Computed values

atomic Zr adsorbed on Al-terminated D023-ZrAl3(110)
functional: RPBE//rev-vdW-DF2
remark: the same calculation in rev-vdW-DF2 missed its lab check
formation energy with solid elemental Zr as reference: 0.34 eV

interstitial hydrogen near the interface between HfO2 and Ge(001), 0.4 Å into the Ge from interface 2, the lower (001) face of Ge against HfO2, bonded to 1 O at charge +1, bonded to 1 O at charge -1
functional: TASK
remark: one site in one model; one charge is only metastable; includes a wider rearrangement of the stack; its rebonding leaves an atom further out short of a bond; the H stays a proton, with its electrons on the stack's own atoms; its depth differs with its charge; the same calculation in HSE06 missed its lab check
(0/-1) charge transition level above the Ge VBM: -1.13 eV

otherwise H-covered InN(0001), reaction Cl* + H* → HCl(g) (recombinative desorption) at two neighbouring top atoms (In-Cl and In-H), H on three top atoms in four, 1.30 nm² cell
functional: HSE06-D3(BJ)//r2SCAN+rVV10
remark: not checked against measurements; its electronic state is in doubt
reaction energy including product desorption: 2.20 eV

monoclinic ordered Ga0.125Al0.875N [Cm], Ir_Ga defect, alloy with ordered site occupancies
functional: HSE06
r_min(Ir–N), charge state q = +2: 1.91 Å
Ir off-site displacement, q = +2: 0.17 Å
r_min(Ir–N), charge state q = +1: 1.97 Å
Ir off-site displacement, q = +1: 0.20 Å
r_min(Ir–N), charge state q = 0: 2.05 Å
Ir off-site displacement, q = 0: 0.12 Å

hexagonal hafnium diboride [P6/mmm], Zn diffusion via vacancies, substituting for Hf, as a complex with a vacant Hf site
functional: r2SCAN
remark: not checked against measurements; an upper bound; activation energies built on it missed their lab check
E_m in the (001) plane: 4.92 eV
upper bound on the migration barrier for three-dimensional diffusion: 9.03 eV
energy of the highest solute–vacancy exchange transition state above the lowest-energy solute–vacancy pair: 0.02 eV

gaseous Sn(NH2)2, name: diamidotin
functional: binary-encounter-Bethe (BEB) theory on Hartree-Fock orbitals with an ωB97M-V threshold
remark: not checked against measurements
total cross section for ionization by electron impact at 10 eV: 0.366 Å²
total cross section for ionization by electron impact at 12 eV: 1.25 Å²

monoclinic hafnium dioxide, Ba_Hf–Cu_i center, charge +1, spin 1, about C1 symmetry, nucleus: O with 2 Hf at 2.01 to 2.05 Å, 1 O at 2.04 Å and 1 Ba at 2.44 Å, 3.82 Å from the atom with the most spin
functional: r2SCAN on HSE06 geometries
remark: in a test radical the isotropic part was over 25% off the all-electron value
isotropic hyperfine parameter a for ¹⁷O: -41.7 MHz
¹⁷O dipolar hyperfine coupling T (A∥ = a_iso + 2T): -36.8 MHz

cubic Y2O3 [Ia-3], Si on Y's site next to interstitial H, charge +2, C1 symmetry, local vibrational mode: the highest of 7, mainly a stretch of O-H
functional: PBEsol at r2SCAN's lattice
remark: rough, as the stretch pulls hard on its neighbours
ω_harm: 3016 cm^-1